Simulation summary

formula, space group, method, permittivity at 633 nm (ε1), permittivity at 633 nm (ε2)
La2AuGe3, Imm2, r2SCAN, 1.9, 17
SrHg2In2, I4/mmm, r2SCAN, -6.3, 20
hexagonal Au5AgMg3, "P63/mcm, #193", r2SCAN, -20, 9.6
tetragonal Pt4Sr4Si, "P42/n, #86", r2SCAN, -2.2, 11
rhombohedral W5Nb2, "R-3m, #166", r2SCAN, -3.0, 25
tetragonal VZrAs, "I4/mmm, #139", r2SCAN, 3.9, 25
monoclinic Pd7Y3As4, "C2/m, #12", r2SCAN, 4.6, 15
Ba2Pt4CuSn3, P-4m2, r2SCAN, -4.0, 15